First-principles data

amorphous InGaZnO4, O atom (bonded to 1 In and 2 Zn; to 1 In, 1 Ga and 2 Zn without the defect; 3.63 Å from the defect) at an O vacancy (charge 0; the missing O was bonded to 2 Ga and 1 Zn; nearest metals In at 2.1 Å, Zn at 2.1 Å, Ga at 2.2 Å, Ga at 2.9 Å and In at 3.2 Å); r²SCAN (remark: such values missed their lab check; a learned potential made the glass); C_Q(¹⁷O): 1.58 MHz; EFG asymmetry parameter η: 0.57